{"compound": "ordered Hf0.5Zr0.5Si", "space_group": "Amm2", "system": "As substitutional on Si (next to 4 Hf, 2 Si and 3 Zr), sublattice concentration 1/12", "method": "r2SCAN", "average DOS within approximately ±0.4 eV of the Fermi level [states/eV per atom]": 0.353}